First-principles data

| Formula | Space group | System | Theory | Remark | Result |
|---|---|---|---|---|---|
| MnZnS<sub>2</sub> | - | (110)-oriented slab, roughly 7 Å in thickness, a {100} face of the cubic parent, outermost manganese substituted with magnesium | DFT (LDA) | doubtful | vacuum work function 4.30 eV |
| Hf<sub>3</sub>ZrTi<sub>2</sub>N<sub>6</sub> | #12 | (1 0 0) face, 14.1 Å thick film | SevenNet-0 (machine-learned potential) | - | specific surface energy 2.38 J/m² |